Simulation summary

With PBEsol, we obtain for triclinic Ge2BiSbTe5 (space group P1) (P1 site ordering, fraction of unlike pairs = 44%) an energy of formation of -0.08 eV per atom. With PBEsol, we obtain for monoclinic Na2Nb4O11 (space group C2/m) an energy of formation of -2.59 eV per atom. Calculations on orthorhombic Zr3TiSe8 (space group Amm2) with SevenNet-0 (machine-learned potential) yield an energy of formation of -1.19 eV per atom. With PBE, we obtain for monoclinic In4AlP3Sb2 (space group Cm) an energy of formation of -0.21 eV per atom. Calculations on tetragonal VTaC2 (space group P4/mmm) with MACE-MPA-0 (machine-learned potential) yield an energy of formation of -0.55 eV per atom. With PBE+D3(BJ), we obtain for hexagonal WReS2Se2 (space group P-6m2) an energy of formation of -0.51 eV per atom. Calculations on hexagonal Co2Ni2SiGe (space group P-6m2) with r2SCAN (remark: doubtful: it includes the strain energy of another functional's geometry) yield an energy of formation of -0.23 eV per atom. Calculations on A15 V3Ge (space group Pm-3n) with PBEsol (remark: doubtful: it includes the strain energy of another functional's geometry) yield an energy of formation of -0.34 eV per atom. When V3Ge (Pm-3n) is measured, the formation enthalpy is -141.2 kJ/mol (cubic, 298 K).